First-principles data

- LiNiCrO4 [Imma]: r²SCAN+U formation energy from the elements -1.8 eV atom⁻¹
- Tl2SnF6 [P-3m1]: DD-RSH-CAM with spin-orbit coupling calculated DD-RSH-CAM minimum direct gap minus fundamental gap 0.14 eV
- Hf2Zr2Al3 [P6/mmm]: PBE volumetric mass density 7.51 g/cm^3, ΔE vs. competing phases 16 meV per atom, cohesive energy of the solid 5.48 eV atom⁻¹, density of states at the Fermi energy 0.52 per eV per atom
- CaIr2H4 [I41/a]: r2SCAN net magnetic moment μ 0.0 μB per atom
- Sr2FeSbO6 [P21/m]: r²SCAN+U volumetric mass density 5.94 g/cm^3, ΔE vs. competing phases 23 meV per atom
- LaThBr [P-3m1]: r²SCAN+rVV10 (remark: the magnetic order is undecided) net magnetic moment μ 0.3 μB per atom
- CuMnO(PO4) [C2/c]: r²SCANh atomic volume 11 Å³/atom
- ScVBi [I4/mmm]: PBE volumetric mass density 8.04 g/cm^3, ΔE vs. competing phases 272 meV per atom, cohesive energy of the solid 4.19 eV atom⁻¹, density of states at the Fermi energy 0.93 per eV per atom
- CoBrF [I212121]: r²SCAN+U maximum on-site magnetic moment 2.49 Bohr magnetons, μ_0M_s 0.00 T, energy gain of the FM state over the most stable alternative spin configuration -16 meV per magnetic atom
- Li2Mn4Au3 [Amm2]: r2SCAN atomic volume 16 Å³/atom
- Cd [P-3m1]: r2SCAN net magnetic moment μ 0.0 μB per atom
- Mn2(SO4)3 [P1]: r²SCAN+U (remark: the magnetic order is undecided) maximum on-site magnetic moment 3.42 Bohr magnetons, μ_0M_s 0.43 T, energy gain of the FM state over the most stable alternative spin configuration 0.0 meV per magnetic atom